[DFT (r2SCAN)] ZnLa₃Si₃ [Imm2]: principal EFG component Vzz at the Zn site = 2.95 ×10²¹ V/m², zinc electric field gradient (EFG) asymmetry parameter = 0.40, magnitude of CQ(Zn) = 8.69 MHz, frequency of the uppermost Zn NQR line = 2.53 MHz
[DFT (r2SCAN)] Al₂Fr₂As₂O₇ [Imm2]: principal EFG component Vzz at the Al site = -1.06 ×10²¹ V/m², aluminum electric field gradient (EFG) asymmetry parameter = 0.10, magnitude of CQ(Al) = 3.77 MHz, frequency of the uppermost Al NQR line = 1.13 MHz, principal EFG component Vzz at the As site = -24.5 ×10²¹ V/m², arsenic electric field gradient (EFG) asymmetry parameter = 0.06
[DFT (r2SCAN)] Zn₂CuY [Cmcm]: principal EFG component Vzz at the Zn site = -2.89 ×10²¹ V/m², zinc electric field gradient (EFG) asymmetry parameter = 0.96, magnitude of CQ(Zn) = 8.52 MHz, frequency of the uppermost Zn NQR line = 2.27 MHz
[DFT (r2SCAN)] RhAgS₂ [P2₁/m]: principal EFG component Vzz at the Ag site = -20.5 ×10²¹ V/m², silver electric field gradient (EFG) asymmetry parameter = 0.02, principal EFG component Vzz at the Rh site = 4.98 ×10²¹ V/m², rhodium electric field gradient (EFG) asymmetry parameter = 0.02
[DFT (r2SCAN)] MnAgTeO₆ [P-31c]: principal EFG component Vzz at the Ag site = -0.62 ×10²¹ V/m², silver electric field gradient (EFG) asymmetry parameter = 0.00, principal EFG component Vzz at the Mn site = -0.05 ×10²¹ V/m², manganese electric field gradient (EFG) asymmetry parameter = 0.00, magnitude of CQ(Mn) = 0.427 MHz, frequency of the uppermost Mn NQR line = 0.128 MHz
[r²SCAN+rVV10] C₂₂H₂₀CuN₄O₆ [P-1]: principal EFG component Vzz at the Cu site = -2.13 ×10²¹ V/m², copper electric field gradient (EFG) asymmetry parameter = 0.08, magnitude of CQ(Cu) = 11.3 MHz, frequency of the uppermost Cu NQR line = 5.68 MHz
[DFT (r2SCAN)] Sn₆Ni₆Sr [Immm]: principal EFG component Vzz at the Sr site = -2.51 ×10²¹ V/m², strontium electric field gradient (EFG) asymmetry parameter = 0.14, magnitude of CQ(Sr) = 18.5 MHz, frequency of the uppermost Sr NQR line = 3.07 MHz
[DFT (r2SCAN)] PdMg₃Y₃Ge₂ [P-62m]: principal EFG component Vzz at the Y site = -2.27 ×10²¹ V/m², yttrium electric field gradient (EFG) asymmetry parameter = 0.32, principal EFG component Vzz at the Mg site = 0.98 ×10²¹ V/m², magnesium electric field gradient (EFG) asymmetry parameter = 0.90, magnitude of CQ(Mg) = 4.71 MHz, frequency of the uppermost Mg NQR line = 1.27 MHz
[DFT (r2SCAN)] CoFe₃ [C2/m]: principal EFG component Vzz at the Co site = -1.16 ×10²¹ V/m², cobalt electric field gradient (EFG) asymmetry parameter = 0.45, magnitude of CQ(Co) = 11.8 MHz, frequency of the uppermost Co NQR line = 2.47 MHz
[r²SCAN+U] Cr₂MnCoO₆ [R3]: principal EFG component Vzz at the Co site = 10.6 ×10²¹ V/m², cobalt electric field gradient (EFG) asymmetry parameter = 0.00, magnitude of CQ(Co) = 108 MHz, frequency of the uppermost Co NQR line = 23.1 MHz, principal EFG component Vzz at the Mn site = 0.66 ×10²¹ V/m², manganese electric field gradient (EFG) asymmetry parameter = 0.00
[DFT (r2SCAN)] ZnSc₂Si [P2₁/m]: principal EFG component Vzz at the Zn site = 1.65 ×10²¹ V/m², zinc electric field gradient (EFG) asymmetry parameter = 0.43, magnitude of CQ(Zn) = 4.88 MHz, frequency of the uppermost Zn NQR line = 1.42 MHz, principal EFG component Vzz at the Si site = -0.37 ×10²¹ V/m², silicon electric field gradient (EFG) asymmetry parameter = 0.46
[r²SCAN+U] Na3Yb2CrO6 [C2/m]: principal EFG component Vzz at the Cr site = -0.38 ×10²¹ V/m², chromium electric field gradient (EFG) asymmetry parameter = 0.21, magnitude of CQ(Cr) = 1.39 MHz, frequency of the uppermost Cr NQR line = 0.699 MHz